{"formula": "ZrCo3Al2", "sg": "P4/mmm", "xc": "PBEsol", "remark": "without LO-TO splitting", "ω_max(Γ) [cm⁻¹]": 384}
{"formula": "IrCu4Al5", "sg": "P4/mmm", "xc": "PBEsol", "remark": "without LO-TO splitting", "ω_max(Γ) [cm⁻¹]": 384}
{"formula": "TaPd6Zn", "sg": "P4/mmm", "xc": "HSE06", "remark": "without LO-TO splitting", "ω_max(Γ) [cm⁻¹]": 217}
{"formula": "C3NH5Br", "case": "2D slab", "xc": "HSE06", "remark": "without LO-TO splitting", "ω_max(Γ) [cm⁻¹]": 3219}
{"formula": "LiZrPdIn", "sg": "P4/nmm", "xc": "MACE-MPA-0 (machine-learned potential)", "remark": "without LO-TO splitting", "ω_max(Γ) [cm⁻¹]": 334}
{"formula": "AlB2-type hafnium diboride", "sg": "P6/mmm", "case": "+3% uniaxial strain along [0001], other dimensions held", "xc": "PBEsol", "remark": "without LO-TO splitting", "ω_max(Γ) [cm⁻¹]": 822}
{"formula": "NaSrTiNbO6", "sg": "F-43m", "xc": "MACE-MPA-0 (machine-learned potential)", "remark": "without LO-TO splitting", "ω_max(Γ) [cm⁻¹]": 864}
{"formula": "ordered CsCaAs0.5Sb0.5", "sg": "P4mm", "xc": "SevenNet-0 (machine-learned potential)", "remark": "doubtful: it relaxed to a cell whose proportions differ from the given one's by over 8%; without LO-TO splitting", "ω_max(Γ) [cm⁻¹]": 168}